DFT results

Compound  Space group  Method  Remark  Electron band mass [mₑ]
AgMg2AlS4  I-42m  HSE06 hybrid DFT  -  0.25
CaCu2SiS4  I-42m  PBEsol+U+D4  -  0.72
Cd2Mg2S3Se  R3m  r2SCAN meta-GGA  -  0.22
AgHg2BSe2S2  Pmn21  GGA-PBEsol  -  0.05
Ca2Mg2Se3S  Amm2  GGA-PBEsol  -  0.25
ZrRuBr6  P31m  r2SCAN+rVV10  -  1.73
KNa2VSe4  I-42m  r2SCAN meta-GGA  -  1.10
SrMgZn2H4F4  Cmmm  r2SCAN meta-GGA  -  0.42
Pb2LaNbO6  I4/m  r2SCAN meta-GGA  -  0.35
Li2Ba2PAs  P-6m2  r2SCAN meta-GGA  doubtful  0.30
In2SSe2  C2/m  GGA-PBEsol  -  0.51
LuGdO4  Cm  GGA-PBEsol  doubtful  4.03
Ba2IrH5  I4mm  MS1  -  1.02
Cs3AuC4N4  R3c  r2SCAN meta-GGA  -  2.02
BaSnV2O8  P-3m1  r2SCAN meta-GGA  doubtful  3.15
Zr2N2O  I4/mmm  v2-sregTM  doubtful  0.36